Calculated properties

Ti2N2Se (#164), on the lattice of Zr2N2Se
functional: HSE06 hybrid DFT
computed band gap: 0.00 eV

Mo3B4 (#71)
functional: HSE12s
computed band gap: 0.00 eV

ordered ZnS0.25Se0.75 (#121), +2% uniaxial strain along [001], other dimensions held
functional: DFT-LDA
computed band gap: 1.45 eV

LuNi4Sn (#216)
functional: HSE12s
computed band gap: 0.00 eV

TiIn (#123), on the lattice of TiAl
functional: mBEEF
computed band gap: 0.00 eV

YAu2Sn (#139)
functional: r2SCAN meta-GGA
computed band gap: 0.00 eV

ZrSi2C3 (#44), -2.4% biaxial strain in the (100) plane
functional: HSE06 hybrid DFT
computed band gap: 0.94 eV

InNiO2 (C2/m)
functional: r²SCAN+rVV10
computed band gap: 0.00 eV

ordered NbW0.5Mo0.5C2 (#156)
functional: DFT (PBEsol)
computed band gap: 0.00 eV

ordered Ba0.5Ca0.5ZnGe (#44)
functional: optB88-vdW
computed band gap: 0.00 eV

Y2SbSe (#166), on the lattice of Sc2SbSe
functional: HSE06 hybrid DFT
computed band gap: 0.00 eV

AuAsS2 (#2)
functional: DD-RSH-CAM
computed band gap: 1.31 eV